DFT results

Formula, Symmetry, Case, Functional, Remark, Result, experiment
BaAlBO3F2, P63/m, -, HSE06+BSE, -, E_B of the lowest-lying direct exciton 1.582 eV; refractive index at 589 nm including excitonic effects 1.705, -
SrGeS2, Pm, -, MS1, -, mean atomic volume 24 Å³ per atom, -
W5MoN6, P3m1, -, PBEsol, -, a-axis lattice constant 2.893 angstrom; c-axis lattice parameter 19.10 angstrom; D_calc 13.18 g/cm^3; mean nearest-neighbor separation 1.982 angstrom, -
RuZn2, P4/mmm, -, PBEsol+SOC, -, theoretical E_gap 0.0 eV, -
Na4HF3, Pm-3m, -, DSH, -, theoretical E_g (direct) 9.967 eV, -
Y3PdCd2, P4/mmm, -, LDA, -, D(E) averaged from about 0.2 eV below to about 0.2 eV above E_F 0.801 states/eV per atom, -
AgCuHgSnTe4, I-4, -, r2SCAN+rVV10+SOC, -, mean atomic volume 31 Å³ per atom, -
Pb3HgTe4, P4/mmm, -, GFN1-xTB (tight binding), -, mean atomic volume 30 Å³ per atom, -
Ti2VSi3, Amm2, -, PET-OMat-S (machine-learned potential), -, lowest optical phonon frequency at Γ (imaginary shown as negative) 148.3 cm⁻¹, -
ZnSnSb2, I-42d, +1.5% biaxial strain in the (110) plane, PBEsol+D3, -, mean atomic volume 32 Å³ per atom, -
SnAs4Se7, P-3m1, at the lattice parameters of SnSb4Se7, LDA, -, theoretical E_gap 0.0 eV, -
MgSiO3, R32, -, r2SCAN+D3(BJ)-ATM, -, ΔE_f -2.9 eV atom⁻¹, "MgSiO3 (enstatite, Pbca): formation enthalpy = -1545.6 kJ/mol (298.15 K)"
BaSr3Cl4I4, I4mm, -, SevenNet-0 (machine-learned potential), without LO-TO splitting, highest Γ-point phonon frequency 142 cm⁻¹, -
AgAl3, Pmmm, -, optB88-vdW, doubtful, mean magnitude of the group velocity on the Fermi surface 11.75 10⁵ m/s, -
Pb5ZnSe2Te4, P3m1, -, PBEsol, without LO-TO splitting, highest Γ-point phonon frequency 183 cm⁻¹, -
Pd3In, Pm-3m, "(111) biaxial strain, ε = -1.5%", LDA, without LO-TO splitting, highest Γ-point phonon frequency 227 cm⁻¹, -
Mg3Hg2O5, Immm, -, r2SCAN, doubtful: the gap is so narrow that the bands may be crossed or inverted, theoretical E_gap 0.1 eV, -
ordered Sn0.5Si2.5N4, Pm, -, PBEsol, -, average ε_∞ 4.672; mean long-wavelength refractive index 2.161, -
ordered HgS0.75Te0.25, P3m1, -, Stillinger-Weber (force field), -, incompressibility 60 GPa, -
ZnY2F8, C2/m, -, r2SCAN, -, mean atomic volume 13 Å³ per atom, -
MgCdS2, R3m, -, PBEsol+D3(BJ), -, mean atomic volume 23 Å³ per atom, -
Sc4TiNbIn6, I4/mmm, -, HSE06, -, theoretical E_gap 0.0 eV, -
Ag4H3F, I4/mmm, -, SevenNet-0 (machine-learned potential), doubtful: it relaxed to a cell whose proportions differ from the given one's by over 8%; without LO-TO splitting, highest Γ-point phonon frequency 1763 cm⁻¹, -
IrCuAl2, P-6m2, -, r2SCAN+rVV10, -, mean atomic volume 14 Å³ per atom, -
CaAl2Si2O8, P-3, -, r2SCAN, -, theoretical E_gap 5.7 eV, -
BeZn3S2Te2, Amm2, -, PBEsol, -, transverse acoustic velocity v_T in polycrystalline form 2.506 km s⁻¹; Debye temperature from elastic wave velocities 297.4 K, -
KHgBiF6, P-6, -, PBEsol, -, Debye temperature from elastic wave velocities 233.5 K, -
K2MoOF5, I4mm, -, optB88-vdW, doubtful, effective mass of electrons 7.09 m_0, -
Co2Pd3Pt3, Fmmm, -, optB86b-vdW+SOC, -, D(E) averaged from about 0.4 eV below to about 0.4 eV above E_F 1.431 states/eV per atom; highest spin moment of any atom 1.943 μ_B; largest orbital moment magnitude on any atom 0.110 μ_B, -
ZrVSi, P4/nmm, -, r2SCAN, -, D_calc 5.777 g/cm^3; mean nearest-neighbor separation 2.609 angstrom; a-axis lattice constant 3.679 angstrom; c-axis lattice parameter 7.232 angstrom; mean distance between the zirconium site and the 5 closest atoms 2.760 angstrom, "a = 3.695, c = 7.212 Å (PbFCl type)"
KNaSe, P4/nmm, -, B1WC, -, theoretical E_gap 3.0 eV, -
YSH, P63/mmc, "(11-20) biaxial strain, ε = +1%", PET-OMat-S (machine-learned potential), -, lowest optical phonon frequency at Γ (imaginary shown as negative) 113.9 cm⁻¹, -